{"formula": "monoclinic Au5Si2Te7", "sg": "C2", "xc": "r2SCAN+rVV10", "states at the Fermi level per eV per atom of its element (Au 5d)": 0.20, "states at the Fermi level per eV per atom of its element (Si 3p)": 0.056, "states at the Fermi level per eV per atom of its element (Te 5s)": 0.006, "states at the Fermi level per eV per atom of its element (Te 5p)": 0.43}
{"formula": "Pd7Cu3", "sg": "C2/m", "xc": "r²SCAN", "states at the Fermi level per eV per atom of its element (Pd 4d)": 1.17, "states at the Fermi level per eV per atom of its element (Cu 3d)": 0.25}
{"formula": "tetragonal Mg5AgAu4", "sg": "P4/mmm", "xc": "r²SCAN", "states at the Fermi level per eV per atom of its element (Ag 4d)": 0.027, "states at the Fermi level per eV per atom of its element (Au 5d)": 0.046}
{"formula": "rhombohedral Mn3TiS6", "sg": "R3", "xc": "r²SCAN", "states at the Fermi level per eV per atom of its element (Mn 3d)": 0.21, "states at the Fermi level per eV per atom of its element (Ti 3d)": 0.35, "states at the Fermi level per eV per atom of its element (S 3p)": 0.23}
{"formula": "tetragonal YMg", "sg": "P4/nmm", "xc": "r²SCAN", "states at the Fermi level per eV per atom of its element (Y 4d)": 1.22}
{"formula": "cubic TiNi4Zn", "sg": "F-43m", "xc": "r²SCAN", "states at the Fermi level per eV per atom of its element (Ti 3d)": 0.70, "states at the Fermi level per eV per atom of its element (Ni 3d)": 0.63, "states at the Fermi level per eV per atom of its element (Zn 3d)": 0.009}
{"formula": "rhombohedral Te", "sg": "R-3m", "xc": "r2SCAN+rVV10", "states at the Fermi level per eV per atom of its element (Te 5s)": 0.029, "states at the Fermi level per eV per atom of its element (Te 5p)": 0.50}
{"formula": "orthorhombic LiTlTeSe3", "sg": "Cmcm", "xc": "r2SCAN+rVV10", "states at the Fermi level per eV per atom of its element (Tl 6s)": 0.018, "states at the Fermi level per eV per atom of its element (Tl 6p)": 0.011, "states at the Fermi level per eV per atom of its element (Te 5s)": 0.072, "states at the Fermi level per eV per atom of its element (Te 5p)": 0.11, "states at the Fermi level per eV per atom of its element (Se 4p)": 0.20}
{"formula": "tetragonal Ca2Cu4Si3P", "sg": "P4mm", "xc": "r²SCAN", "states at the Fermi level per eV per atom of its element (Ca 3d)": 0.21, "states at the Fermi level per eV per atom of its element (Cu 3d)": 0.12, "states at the Fermi level per eV per atom of its element (Si 3p)": 0.38, "states at the Fermi level per eV per atom of its element (P 3p)": 0.22}
{"formula": "tetragonal Fe4Zn", "sg": "I4/m", "xc": "r²SCAN", "states at the Fermi level per eV per atom of its element (Fe 3d)": 0.56, "states at the Fermi level per eV per atom of its element (Zn 3d)": 0.019}
{"formula": "tetragonal YRh2Ge", "sg": "I4/mmm", "xc": "r²SCAN", "states at the Fermi level per eV per atom of its element (Y 4d)": 0.21, "states at the Fermi level per eV per atom of its element (Rh 4d)": 0.25, "states at the Fermi level per eV per atom of its element (Ge 4s)": 0.017, "states at the Fermi level per eV per atom of its element (Ge 4p)": 0.24}
{"formula": "tetragonal HfAgZn", "sg": "P4/nmm", "xc": "r²SCAN", "states at the Fermi level per eV per atom of its element (Hf 5d)": 0.74, "states at the Fermi level per eV per atom of its element (Ag 4d)": 0.048, "states at the Fermi level per eV per atom of its element (Zn 3d)": 0.011}